Computed values

## zircon-type bismuth vanadate, +1.6% isotropic strain within the (100) plane
DFT (PBEsol) results
hole mass (harmonic mean over directions): 0.824 m_e
energy relative to the unstrained cell: 5.733 meV/atom
mean in-plane stress, positive in tension: 4.142 GPa